DFT results

* Ag<sub>10</sub>CaZn<sub>2</sub> in Fmmm: r²SCAN width of the photon-energy range with hyperbolic dispersion 0.00 eV, ⟨ε<sub>2</sub>^inter⟩ (800–2500 nm) 44
* GeLa<sub>2</sub>Pd in Amm2: r²SCAN volume-normalized absorption cross section of a small nanosphere in water (400–700 nm) 18 μm²/μm³, volume-normalized absorption cross section of a small nanosphere in water (700–1350 nm) 5.6 μm²/μm³
* AlCoFe<sub>4</sub> in P4/mmm: r²SCAN unscreened Drude plasma energy 5.30 eV, lowest bulk plasmon energy 16.89 eV, Q<sub>LSP</sub> (−ε′/ε″) at 633 nm 0.15, percentage of solar radiation absorbed by an opaque slab 38 %, VLT (10 nm film) 25 %, width of the photon-energy range with hyperbolic dispersion 0.00 eV
* C14 Mg<sub>2</sub>Y: r²SCAN average volume of yttrium atoms by Bader partitioning 23.6 Å3, average volume of magnesium atoms by Bader partitioning 25.4 Å3